Simulation summary

monoclinic (P21/c) Hf0.5Zr0.5O2 with Mg on 3.12% of the cation sites, compensating vacancies on 1.56% of the O sites and uncompensated vacancies on 3.12% of the O sites, stress-free, one quasi-random Zr16Hf15MgO61 cell by DFT-HSE06 (remark: not checked against measurements) -> mean strain-clamped static permittivity, electronic plus ionic 18.2, mean electronic dielectric constant 4.69, lowest principal clamped static permittivity ε^S 15.3, median principal value of the static relative permittivity tensor, constant strain 18.7, largest principal static ε$_{r}$ at constant strain 20.4
(110) rs-MgO/rs-BeO SL, 1 and 1 cation planes in turn, stress-free, space group P21, pseudocubic axes a ≤ b, single domain at 0 K and fixed strain by DFT-PBEsol (remark: not checked against measurements; the rock-salt cell is probably only metastable; r2SCAN+rVV10 misses the rise in permittivity seen in real (Be,Mg)O films) -> isotropic average of the static dielectric tensor 7.96, out-of-plane static dielectric constant 8.09, static dielectric constant along a 8.52, zero-frequency dielectric constant for E ∥ b 7.68, total (ionic + electronic) dielectric constant in the c direction 7.67
Ga-P co-doped m-HfO$_{2}$ (P21/c), 9.38 cat% Ga and 9.38 cat% P, stress-free, one quasi-random Hf26Ga3P3O64 cell by r2SCAN+rVV10 -> mean strain-clamped static permittivity, electronic plus ionic 16.9, lowest principal clamped static permittivity ε^S 14.5, median principal value of the static relative permittivity tensor, constant strain 16.1, largest principal static ε$_{r}$ at constant strain 20.1
oxygen-deficient tetragonal Hf$_{0.5}$Zr$_{0.5}$O$_{2}$ (P42/nmc), 3.12% of O sites vacant with no charge compensation, clamped to the polar phase's (111) plane at -2% biaxial strain, in its own lowest orientation, one quasi-random Hf16Zr16O62 cell by DFT (LDA) (remark: the same calculation in r2SCAN+rVV10 missed its lab check; linear only in small fields; functionals disagree widely) -> mean strain-clamped static permittivity, electronic plus ionic 59.9, static ε$_{zz}$ at fixed strain, z along the film normal and the fourfold axis at about 55° to z 95.2, lowest principal clamped static permittivity ε^S 19.5, median principal value of the static relative permittivity tensor, constant strain 37.0, largest principal static ε$_{r}$ at constant strain 123.1
tetragonal (P42/nmc) ZrO2 with La on 12.5% of the cation sites and compensating vacancies on 3.12% of the O sites, clamped to the polar phase's (001) plane at +2% biaxial strain, in its own lowest orientation, one quasi-random Zr28La4O62 cell by DFT-r2SCAN (remark: the same calculation in r2SCAN+rVV10 missed its lab check; the tetragonal cell is distorted, and is tetragonal only on average) -> mean strain-clamped static permittivity, electronic plus ionic 32.6, static ε$_{zz}$ at fixed strain, z along the film normal and the fourfold axis normal to z 37.9, lowest principal clamped static permittivity ε^S 23.6, median principal value of the static relative permittivity tensor, constant strain 33.6, largest principal static ε$_{r}$ at constant strain 40.4
polar Pca2₁ HfO$_{2}$ containing Sr on 6.25% of cation sites together with compensating O-site vacancies on 3.12% of O sites, (001) film at 0% biaxial strain, one quasi-random Hf30Sr2O62 cell by DFT-r2SCAN (remark: not checked against measurements) -> mean strain-clamped static permittivity, electronic plus ionic 22.0, static relative permittivity ε$_{r}$ along the film normal at constant strain 23.2, mean electronic dielectric constant 4.60, low-frequency dielectric constant along [100], the long axis, at constant strain 20.3, static dielectric constant along b at fixed strain 22.4, clamped static relative permittivity along the polar axis c 23.2
polar orthorhombic (Pca21) ZrO2 with Sr on 3.12% of the cation sites and compensating vacancies on 1.56% of the O sites, (111) film at +3% biaxial strain, one quasi-random Zr31SrO63 cell by DFT (LDA) (remark: not checked against measurements) -> mean strain-clamped static permittivity, electronic plus ionic 34.1, static relative permittivity ε$_{r}$ along the film normal at constant strain 37.1, mean electronic dielectric constant 5.41, low-frequency dielectric constant along [100], the long axis, at constant strain 23.7, static dielectric constant along b at fixed strain 33.4, clamped static relative permittivity along the polar axis c 45.3
monoclinic (P21/c) Hf0.5Zr0.5O2 with Ge on 6.25% of the cation sites, clamped to the polar phase's (001) plane at -1% biaxial strain, in its own lowest orientation, one quasi-random Hf15Zr15Ge2O64 cell by DFT-PBEsol (remark: not checked against measurements) -> mean strain-clamped static permittivity, electronic plus ionic 19.3, clamped static out-of-plane κ for the long axis along the film normal and the 2-fold axis in the film plane 16.2, mean electronic dielectric constant 5.15, lowest principal clamped static permittivity ε^S 16.1, median principal value of the static relative permittivity tensor, constant strain 20.6, largest principal static ε$_{r}$ at constant strain 21.2
(Al + P)-doped rutile TiO$_{2}$ (16-f.u. cell, Ti sites substituted with 1 Al and 1 P), lowest arrangement found, stress-free, space group P1, the ideal rutile cell's axes a ≤ b, single domain at 0 K and fixed strain by r2SCAN+rVV10 with PBEsol's Born charges and ε∞ (remark: this method missed its lab check; the rutile cell can't hold a distortion that may lower it; the cell is polar, so this may be a frozen ferroelectric's response; undoped rutile TiO2 comes out much too soft) -> isotropic average of the static dielectric tensor 132, static dielectric constant along a 120, zero-frequency dielectric constant for E ∥ b 115, total (ionic + electronic) dielectric constant in the c direction 161
Y-Nb co-doped m-ZrO$_{2}$ (P21/c), 6.25 cat% Y and 6.25 cat% Nb, clamped to the polar phase's (001) plane at +2% biaxial strain, in its own lowest orientation, one quasi-random Zr28Y2Nb2O64 cell by r2SCAN+rVV10 (remark: not checked against measurements) -> mean strain-clamped static permittivity, electronic plus ionic 20.4, clamped out-of-plane static permittivity, with the long and twofold axes both in the film plane 23.3, mean electronic dielectric constant 4.90, lowest principal clamped static permittivity ε^S 16.8, median principal value of the static relative permittivity tensor, constant strain 21.0, largest principal static ε$_{r}$ at constant strain 23.4
Pca2_1 Hf$_{0.5}$Zr$_{0.5}$O$_{2}$:Y with 6.25% Y on the cation sublattice and 1.56% compensating plus 1.56% uncompensated V_O on the O sublattice, stress-free, one quasi-random Hf15Zr15Y2O62 cell by DFT-HSE06 (remark: not checked against measurements) -> mean strain-clamped static permittivity, electronic plus ionic 22.9, mean electronic dielectric constant 4.67, low-frequency dielectric constant along [100], the long axis, at constant strain 19.8, static dielectric constant along b at fixed strain 24.0, clamped static relative permittivity along the polar axis c 25.0
monoclinic P21/c ZrO$_{2}$ with 6.25% cation-site Yb doping and 1.56% of O sites vacant for charge compensation, stress-free, one quasi-random Zr30Yb2O63 cell by DFT-PBEsol -> mean strain-clamped static permittivity, electronic plus ionic 20.2, lowest principal clamped static permittivity ε^S 16.8, median principal value of the static relative permittivity tensor, constant strain 21.1, largest principal static ε$_{r}$ at constant strain 22.8
t-phase Hf$_{0.5}$Zr$_{0.5}$O$_{2}$ (P42/nmc) with 6.25% Gd (cation-site basis) and 1.56% compensating O vacancies (O-site basis), clamped to the polar phase's (001) plane at 0% biaxial strain, in its own lowest orientation, one quasi-random Hf15Zr15Gd2O63 cell by DFT-PBEsol (remark: the same calculation in r2SCAN+rVV10 missed its lab check; the tetragonal cell is distorted, and is tetragonal only on average) -> mean strain-clamped static permittivity, electronic plus ionic 35.6, static ε$_{zz}$ at fixed strain, z along the film normal and the fourfold axis normal to z 41.8, lowest principal clamped static permittivity ε^S 21.9, median principal value of the static relative permittivity tensor, constant strain 41.9, largest principal static ε$_{r}$ at constant strain 43.0
polar Pca2₁ HfO$_{2}$ containing Sc on 6.25% of cation sites together with compensating O-site vacancies on 1.56% of O sites, (111) film at +2% biaxial strain, one quasi-random Hf30Sc2O63 cell by DFT-PBEsol (remark: not checked against measurements) -> mean strain-clamped static permittivity, electronic plus ionic 25.2, static relative permittivity ε$_{r}$ along the film normal at constant strain 23.2, mean electronic dielectric constant 5.08, low-frequency dielectric constant along [100], the long axis, at constant strain 21.2, static dielectric constant along b at fixed strain 27.0, clamped static relative permittivity along the polar axis c 27.3
monoclinic P21/c Hf$_{0.5}$Zr$_{0.5}$O$_{2}$ with 12.5% cation-site B doping and 3.12% of O sites vacant for charge compensation, stress-free, one quasi-random Hf14Zr14B4O62 cell by DFT-r2SCAN -> mean strain-clamped static permittivity, electronic plus ionic 16.8, lowest principal clamped static permittivity ε^S 14.6, median principal value of the static relative permittivity tensor, constant strain 17.2, largest principal static ε$_{r}$ at constant strain 18.5
tetragonal (P42/nmc) Hf0.5Zr0.5O2 with Gd on 12.5% of the cation sites and compensating vacancies on 3.12% of the O sites, clamped to the polar phase's (001) plane at +2% biaxial strain, in its own lowest orientation, one quasi-random Hf14Zr14Gd4O62 cell by DFT-r2SCAN (remark: the same calculation in r2SCAN+rVV10 missed its lab check; the tetragonal cell is distorted, and is tetragonal only on average) -> mean strain-clamped static permittivity, electronic plus ionic 30.6, static ε$_{zz}$ at fixed strain, z along the film normal and the fourfold axis normal to z 32.8, lowest principal clamped static permittivity ε^S 24.1, median principal value of the static relative permittivity tensor, constant strain 30.8, largest principal static ε$_{r}$ at constant strain 36.9